DFT results

According to r2SCAN meta-GGA, monoclinic Mg2CdZnTe4 (space group Cm, #8) has a computed smallest direct gap of 1.998 eV.
According to TASK, AgCdPS4 (space group I-4) (on the lattice of NaCdPS4) has a computed smallest direct gap of 3.304 eV.
At the DD-r²SCANH level, SrPdBr6 (space group R-3) (+1% uniaxial strain along [1-100]) shows a computed smallest direct gap of 2.130 eV.
At the HSE06 hybrid DFT level, tetragonal LaVSe4 (space group I41/a, #88) shows a computed smallest direct gap of 1.195 eV.
According to B3LYP, monoclinic ScSb3Se4Te2 (space group Cm, #8) has a computed smallest direct gap of 1.263 eV.
At the HSEsol level, LiYbSe2 (space group R-3m) (on the lattice of LiYbS2) (remark: 4f levels left out) shows a computed smallest direct gap of 3.365 eV and a hole mass (harmonic mean over directions) of 0.432 m_e.
At the HSE06 hybrid DFT level, tetragonal Cs2TeCl4I2 (space group I4/m, #87) shows a computed smallest direct gap of 2.785 eV and a hole mass (harmonic mean over directions) of 1.522 m_e.
At the HSE06 hybrid DFT level, trigonal MoZrSnSe6 (space group P312, #149) shows a computed smallest direct gap of 0.511 eV.